formula, symmetry, system, functional, remark, resistivity ρ at 300 K [uOhm cm], measured
Nb3MoCN2, Immm, -, DFT (PBEsol), -, 26.5, -
ZrTaB4, P6/mmm, 1 + 1 superlattice, DFT (PBEsol), -, 5.7, -
ZrNi2Si2, I4/mmm, +1.5% uniaxial strain along [001], DFT (r2SCAN), -, 12.6, -
Ni3Sn-type Ti3In, -, -, DFT (PBEsol), -, 69.6, -
TiMo2NbC2, Pm, -, DFT (PBEsol), -, 24.6, -
Ta2TiB6, P6/mmm, -, DFT (r2SCAN), -, 6.2, -
YScAg2, P4/mmm, -, DFT (PBEsol), -, 23.2, -
SrNiCu2, R3m, -, DFT (PBEsol), -, 6.2, -
SrPd2Au, R-3m, -, DFT (PBEsol), -, 9.8, -
BaPtAl2, R-3m, -, DFT (r2SCAN), -, 42.5, -
RuCu, P4mm, -, DFT (PBEsol), -, 21.4, -
YB2C2, I4/mcm, -, DFT (PBEsol), -, 13.3, -
Ta3In, P4/mmm, -, DFT (r2SCAN), -, 27.7, -
SrYZn2Si2, P-3m1, -, DFT (PBEsol), -, 44.0, -
Zr3W, Immm, on the lattice of Ta3W, DFT (PBEsol), -, 30.0, -
Ti6AgGe, P-6m2, -, DFT (PBEsol), doubtful, 106.5, -
Zr2Mo2C3, R-3m, -, DFT (r2SCAN), -, 50.8, -
BaGeAs, P-6m2, -, DFT (PBEsol), -, 49.8, -
CaNi3Zn2, P6/mmm, -, DFT (PBEsol), -, 11.0, -
SrCu2In2, I4/mmm, on the lattice of SrIr2In2, DFT (PBEsol), -, 12.0, -
BaCaCu, P4/nmm, -, DFT (PBEsol), -, 46.6, -
TaNbPt, Fmmm, -, DFT (PBEsol), -, 45.9, -
rutile-type iridium oxide, -, -1% uniaxial strain along [100], DFT (r2SCAN), -, 8.4, unstrained IrO2 (P42/mnm): resistivity 50 μΩ cm (300 K)
VMo7, P4/mmm, -, DFT (PBEsol), -, 6.2, -
WNi3, I4/mmm, -, DFT (r2SCAN), -, 21.5, -
LaNiZnGe2, I-4m2, -, DFT (PBEsol), -, 24.2, -
BaNbCuAs2, I-4m2, -, DFT (r2SCAN), -, 97.2, -
LuScIn, P4/nmm, on the lattice of LaScIn, DFT (PBEsol), doubtful, 202.8, -
ZrWAg, P4/nmm, -, DFT (r2SCAN), doubtful, 24.5, -
Cu6InSn, P-6m2, on the lattice of Ni6InSn, DFT (PBEsol), -, 4.5, -
ZrNbCO, P4/mmm, -, DFT (PBEsol), -, 24.1, -
Ca2AuGa3, Cm, -, DFT (PBEsol), -, 29.2, -